Q: What does hybrid DFT (HSE06) give for ordered RaZr₀.₅Ti₀.₅O₃ [Fm3̄m, #225]?
A: The computed E_gap is 3.9 eV.

Q: What does DFT (r2SCAN) give for the (110) surface of HfTaCo [P4/mbm] (no spin)?
A: The E_surf is 2.5 J/m^2.

Task: estimate the HSEsol result for MgS [F-43m].
Answer: net spin moment 0.0 μB per atom

Q: What does hybrid DFT (HSE06) give for GaSbTe [R3̄m, #166]?
A: The computed E_gap is 0.3 eV.

Task: estimate the r²SCAN+rVV10 result for Sc3As2S [Immm].
Answer: reflectance difference between polarizations at 633 nm 1 points

Q: What does DFT (r2SCAN) give for Al₃MgSi₅ [P4̄3m, #215]?
A: The volume per atom is 21 Å³ per atom.

Task: estimate the full matrix elements in PBEsol, on HSE06's bands result for AlGa₄InN₆ [Pmm2, #25] (carriers: holes).
Answer: hole mobility μh (full matrix elements) 83 cm² V⁻¹ s⁻¹

Task: estimate the HSE06+D3 result for ordered Mg₀.₅Cd₀.₅Cl₂ [P2/m, #10] (temperature: 300).
Answer: lattice thermal conductivity along the c axis at 300 K (BTE, HSE06) 1.30 W/m-K

Q: What does r²SCAN+rVV10 give for Al₅Se₈ [F4̄3m, #216]?
A: The net spin moment is 0.0 μB per atom.

Task: estimate the r²SCAN+rVV10 result for NOF3 [R3m].
Answer: computed E_gap 6.1 eV

Task: estimate the HSE06+D3 result for InYTeSe [R3m, #160].
Answer: computed smallest direct gap 1.63 eV, ρ 5.80 g cm⁻³ and decomposition energy ΔEd (compound minus competing phases) 87 meV/atom

Q: What does r²SCAN+rVV10 give for Sn₄Zr₅Ca₉N₁₈ [C2/m, #12]?
A: The rigidity modulus is 117 GPa and the Young's modulus E is 285 GPa.

Q: What does hybrid DFT (HSE06) give for CsB₂AsO₆ [Pna2₁, #33]?
A: The computed E_gap is 6.4 eV.

Task: estimate the r²SCAN+U result for VSnGaO₅ [P1̄, #2].
Answer: highest magnetic moment on any atom 1.51 μ_B, saturation magnetization 0.00 T and lowest energy among non-FM spin configurations, referenced to FM -6 meV per magnetic atom

Task: estimate the r²SCAN+D4, with independent particles result for Li6BiTe2 [P-3m1].
Answer: extinction coefficient k of the film at 248 nm 1.76 and real part of the film's complex refractive index at 248 nm 3.01